Calculated properties

Sc2Co3Ga5 in Ibam, (001) surface
functional: r2SCAN
γ_surf: 1.6 J m-2

Lu4Al2O9 in P21/c, gap: HSE06, wavelength: 589, thickness: 500
functional: r2SCAN with independent particles and HSE06's gap, where absorption reaches 1 per μm
remark: by direct transitions alone, 0.06 eV above the indirect gap
photon energy at which the absorption coefficient reaches 1 μm⁻¹: 5.80 eV

MgZnTi₂O₆ in R3
functional: r2SCAN
atomic volume: 10 Å³ per atom

CaHg₂ in P6/mmm
functional: r2SCAN
density: 9.68 g/cc
E_compound − E_competing phases: -31 meV per atom
density of states at the Fermi level: 0.42 per eV per atom

orthorhombic DyCrO₃
functional: r2SCAN+U
elastic shear modulus: 107 GPa
Young modulus: 274 GPa

Ag2CdSnTe4 in I-42m
functional: r2SCAN
r2SCAN λep at a hole doping of 0.05 h⁺/atom: 0.166
ω_log (r2SCAN, 0.05 holes/atom): 5.2 meV
Tc (anisotropic, r2SCAN, 0.05 holes/atom): 0.0 K
superconducting Tc at 0.05 holes/atom (r2SCAN): 0.0 K

tetragonal SiS2 in I-42d
functional: r2SCAN
TDDFT absorption depth at 30.4 nm: 320.3 nm
TDDFT absorption depth at 58.4 nm: 17.7 nm
R(30.4 nm) from TDDFT: 0.25 %
R(58.4 nm) from TDDFT: 12.5 %

MgSnP2 in I-42d, temperature: 900, bands: hse06, carriers: electrons, doping: 19
functional: strained cells' levels (r2SCAN, without spin-orbit coupling)
deformation potential constant E1 for electrons: 4.1 eV

SrPd₅As₃ in Cmcm
functional: r2SCAN
total magnetic moment per atom: 0.0 Bohr magnetons per atom

Bi2GeO5 in Cmc21
functional: r2SCAN+rVV10
density: 8.26 g/cc
E_compound − E_competing phases: -1 meV per atom
cohesive energy: 4.52 eV/atom

Bi2ScS4Cl in C2/m
functional: r2SCAN+rVV10
density: 5.68 g/cc
E_compound − E_competing phases: 10 meV per atom
cohesive energy: 4.02 eV/atom

Sm₅Ir₂Tl in I4/mcm
functional: r2SCAN, Reuss's bound at 300 K
r2SCAN-calculated K_Reuss at room temperature: 52.9 GPa

AgCNTe in R3m
functional: HSE06
calculated lowest direct bandgap: 2.67 eV
calculated band gap with SOC: 2.47 eV
density: 3.60 g/cc
E_compound − E_competing phases: 419 meV per atom

In₄Se in I4/m, (3 0 1) facet
functional: r2SCAN+rVV10
remark: perhaps lowered by a distortion
γ_surf: 0.4 J m-2

CaGaAlSe₄ in I4̄
functional: r2SCAN+rVV10
largest eigenvalue of κ_lat (r2SCAN, phonon BTE, T = 300 K): 0.85 W m⁻¹ K⁻¹

monoclinic Gd₂MoO₆
functional: Boltzmann equation in r2SCAN+U
remark: without scattering by spins
r2SCAN+U Boltzmann-transport phonon thermal conductivity anisotropy factor (highest/lowest direction) at room temperature: 1.42
smallest principal value of the lattice thermal conductivity tensor at room temperature from the Boltzmann transport equation with r²SCAN+U: 2.32 W m⁻¹ K⁻¹
average lattice thermal conductivity at room temperature from the Boltzmann transport equation with r2SCAN+U: 2.70 W m⁻¹ K⁻¹
average lattice thermal conductivity at room temperature for a grain size of 20 nm (r2SCAN+U): 1.57 W m⁻¹ K⁻¹

MnNi₅ in Cmmm
functional: r2SCAN
maximum local magnetic moment: 3.54 μB
saturation magnetic polarisation Js: 1.24 T
energy change from FM to the most stable non-FM ordering: 54 meV per magnetic atom

Y3MnCo8 in R3m
functional: r2SCAN
hyperbolic window width ΔE: 0.00 eV
chroma √(a*² + b*²): 2
L* value: 81
CIELAB a*: -1
CIELAB yellow-blue coordinate b*: 2
lowest principal plasma energy: 2.44 eV

TaIr₈ in I4/mmm, (2 1 1) facet
functional: r2SCAN
work function: 4.9 eV

WRh₂Zn in Fm3̄m, start: r²SCAN
functional: G0W0@r2SCAN
τe at 2 eV (G₀W₀): 2.33 fs
electron λ_inel (2 eV, G₀W₀): 1.6 nm
G0W0 quasiparticle lifetime of holes 2 eV below the Fermi level: 7.3 fs
inelastic scattering length of holes at 2 eV in the G0W0 approximation: 2.6 nm
electron λ_inel (5 eV, G₀W₀): 1.6 nm

RhZn₆ in C2/c, (0 1 0) facet
functional: r2SCAN+rVV10
γ_surf: 1.3 J m-2

Cs₂MnSnTe₄ in Fddd
functional: r2SCAN+rVV10
total magnetic moment per atom: 0.0 Bohr magnetons per atom

Ni₇GaAs₂ in I4/mmm
functional: r2SCAN
calculated bandgap energy: 0.0 eV

GeSiS₃ in P2₁/c
functional: r2SCAN+rVV10
bulk modulus B: 21 GPa

LaYO2(O2) in Cm
functional: Boltzmann equation in r2SCAN
proportion of κL due to wave-like phonon tunnelling at room temperature (Boltzmann equation, r2SCAN): 2.12 %
ratio of maximum to minimum directional lattice thermal conductivity at room temperature from the Boltzmann transport equation with the r2SCAN functional: 1.36
worst-direction phonon thermal conductivity kph at room temperature (Boltzmann transport, r2SCAN): 6.93 W m⁻¹ K⁻¹
average frequency-normalised phonon linewidth at room temperature (Boltzmann transport, r2SCAN): 1.91 %
isotropic average of the lattice thermal conductivity tensor at room temperature (Boltzmann transport, r2SCAN meta-GGA): 8.51 W m⁻¹ K⁻¹

Sr3GeO5 in I4cm
functional: r2SCAN with independent particles and HSE06's gap
Abbe's number: 46.3
polarization-dependent absorption edge shift: 0.14 eV
ε∞ (IPA): 3.27
theoretical maximum solar cell efficiency for a film 500 nm thick: 0.0 %
absorption coefficient at 589 nm: 0.00 per μm

chalcopyrite AgInTe₂, gap: own, wavelength: 248, period: 100, width: 30, height: 150
functional: r2SCAN+rVV10, with independent particles
n_film(248 nm): 2.29
Im(ñ) of the film at 248 nm: 2.09

Ruddlesden-Popper Ba₂SnO₄
functional: r2SCAN
average sound velocity vm: 3.24 km/s
maximum sound velocity over all directions: 5.47 km/s
lowest elastic wave velocity along any direction: 2.57 km/s
polycrystalline acoustic impedance: 34.9 MRayl
minimum lattice thermal conductivity at room temperature (Cahill model): 0.86 W m⁻¹ K⁻¹

Cr₈Re in I4/mmm, (1 0 1) facet
functional: r2SCAN
work function: 4.0 eV

K2CuNbSe4 in Fddd
functional: ensemble Monte Carlo (on r2SCAN's valleys corrected by HSE06)
electron mobility parallel to the electric field (Monte Carlo): 10 cm²/Vs
average energy per electron in an electric field of 100 kV/cm: 0.047 eV
average electron velocity over the first 50 nm at 100 kV/cm: 0.09 10⁷ cm/s
electron vd (100 kV/cm): 0.09 10⁷ cm/s

Cd₅TeS₄ in I4̄, temperature: 600, bands: hse06, carriers: electrons, doping: 19
functional: derived from AMSET without the carriers' screening of phonons (r2SCAN's bands fitted to HSE06's, with spin-orbit coupling), and from the phonons' Boltzmann equation (r2SCAN+rVV10)
ZT_max (n-type, T = 600 K, κph scaled from 300 K): 0.098

LaZn4 in Cmcm
functional: r2SCAN with the coupling to phonons
r2SCAN electronic specific heat coefficient γ, including any spin-orbit correction: 9.08 mJ/(mol K²)